Computed values

Q: What does r2SCAN+rVV10 give for a surface Ru atom (bonded to 9 Ru, and to F of the adsorbate; 1.2 Å below the adsorbate-free surface's top heavy atom) beside intact adsorbed ClF3 on Ru(0001), with a quarter layer of O in hcp hollows (2×2) (coverage 0.99 per nm²) (remark: partly dissociated, with a bond stretched by over 18%; at best metastable, as a reacted form is lower)?
A: The shortest Ru–Ru bond length is 2.57 Å, the longest Ru-Ru bond distance is 2.73 Å and the Ru–F bond length to the adsorbate is 2.05 Å.